First-principles data

| Compound | Space group | Functional | Result |
|---|---|---|---|
| Zr4N3 | No. 12 | r²SCAN | nearest neighbours (Zr–N) 2.23 Å |
| ZrRu3C | No. 221 | r²SCAN | nearest neighbours (Ru–C) 2.04 Å; nearest neighbours (Zr–Ru) 2.88 Å |
| CaV4O8 | No. 8 | r²SCAN | nearest neighbours (V–O) 1.78 Å; nearest neighbours (Ca–O) 2.36 Å |
| NiCoAsO6 | No. 163 | r²SCAN | nearest neighbours (As–O) 1.83 Å; nearest neighbours (Co–O) 1.84 Å; nearest neighbours (Ni–O) 2.02 Å |
| ZrSe3 | P21/m | r2SCAN+rVV10 | nearest neighbours (Se–Se) 2.35 Å; nearest neighbours (Zr–Se) 2.73 Å |
| TiMo2AlC2 | P63/mmc | r²SCAN | nearest neighbours (Mo–C) 2.11 Å; nearest neighbours (Ti–C) 2.15 Å; nearest neighbours (Mo–Al) 2.78 Å |
| Sc5O7 | C2/m | r²SCAN | nearest neighbours (Sc–O) 2.06 Å |
| SnS | No. 129 | r2SCAN+rVV10 | nearest neighbours (Sn–S) 2.56 Å |
| Ge4As2Te7 | No. 166 | r2SCAN+rVV10 | nearest neighbours (As–Te) 2.84 Å; nearest neighbours (Ge–Te) 2.93 Å |
| YVO4 | No. 141 | r²SCAN | nearest neighbours (V–O) 1.71 Å; nearest neighbours (Y–O) 2.30 Å |
| CaSb2O4 | No. 12 | r2SCAN+rVV10 | nearest neighbours (Sb–O) 1.91 Å; nearest neighbours (Ca–O) 2.30 Å |
| KAl2(PO4)2(OH)·4H2O | Pba2 | r2SCAN+rVV10 | nearest neighbours (H–O) 0.96 Å; nearest neighbours (P–O) 1.53 Å; nearest neighbours (Al–O) 1.82 Å; nearest neighbours (K–O) 2.76 Å |
| LaIr3 | No. 166 | r²SCAN | nearest neighbours (Ir–Ir) 2.60 Å; nearest neighbours (La–Ir) 3.11 Å |
| rock salt EuS | - | r2SCAN+rVV10 | nearest neighbours (Eu–S) 2.92 Å |
| Mn2SiO4 | No. 62 | r2SCAN+U | nearest neighbours (Si–O) 1.62 Å; nearest neighbours (Mn–O) 2.13 Å |
| CaAuAl4Ge2 | No. 166 | r²SCAN | nearest neighbours (Al–Ge) 2.56 Å; nearest neighbours (Au–Al) 2.58 Å; nearest neighbours (Ca–Ge) 3.05 Å |
| BaYMn2O5 | No. 123 | r2SCAN+U | nearest neighbours (Mn–O) 2.00 Å; nearest neighbours (Y–O) 2.42 Å; nearest neighbours (Ba–O) 2.78 Å |
| Sr2SeCl2 | No. 166 | r2SCAN+rVV10 | nearest neighbours (Sr–Cl) 2.89 Å; nearest neighbours (Sr–Se) 3.13 Å |
| ScVO3 | No. 62 | r2SCAN+U | nearest neighbours (V–O) 1.97 Å; nearest neighbours (Sc–O) 2.03 Å |
| Ba3TiSn2O9 | No. 164 | r²SCAN | nearest neighbours (Ti–O) 1.99 Å; nearest neighbours (Sn–O) 2.06 Å; nearest neighbours (Ba–O) 2.87 Å |
| USbTe | P4/nmm | r2SCAN+rVV10 | nearest neighbours (Sb–Sb) 3.05 Å; nearest neighbours (U–Te) 3.20 Å |
| BiInS2 | No. 15 | r2SCAN+rVV10 | nearest neighbours (In–S) 2.55 Å; nearest neighbours (Bi–S) 2.80 Å |
| CaBiO3 | No. 146 | r²SCAN | nearest neighbours (Bi–O) 2.08 Å; nearest neighbours (Ca–O) 2.30 Å |
| SrRuO3 | No. 167 | r²SCAN | nearest neighbours (Ru–O) 1.99 Å; nearest neighbours (Sr–O) 2.50 Å |